Simulation summary

Within r2SCAN+rVV10, cubic perovskite LiSrF3 is found to have a computed direct band gap of 8.08 eV.
Within HSE06+D3, HgCl2 (Pnma) is found to have a computed direct band gap of 4.26 eV, a D_calc of 5.55 g/cm³ and an energy relative to the most stable decomposition products of -108 meV atom⁻¹. In the lab, it shows a band gap of 4.4 eV and a density of 5.42 g/cm³ (293 K).
Within r2SCAN, ZnAl2Rh2O7 (R3m) is found to have a computed direct band gap of 2.20 eV.
Within HSE06, CsFe(CN)3 (Fm-3m) is found to have a computed direct band gap of 5.10 eV.
Within HSE06, Ca2CdBr6 (R-3) is found to have a computed direct band gap of 4.61 eV.
SrAgSb (P4/nmm) was studied in HSE06, where its computed direct band gap equals 0.22 eV.
SmSI (R-3m) was studied in HSE06 (remark: 4f levels left out), where its computed direct band gap equals 3.56 eV.
Na2HgS2 (Ibam) was studied in HSE06, where its computed direct band gap equals 2.14 eV.
antifluorite Na2Po was studied in HSE06, where its computed direct band gap equals 1.99 eV.
Within r2SCAN, TlCuIn2Se4 (R3m) is found to have a computed direct band gap of 0.23 eV.
Hf2N2Te (I4/mmm) was studied in HSE06, where its computed direct band gap equals 1.82 eV.
Within HSE06, K2SnO2 (P2_12_12_1) is found to have a computed direct band gap of 3.18 eV.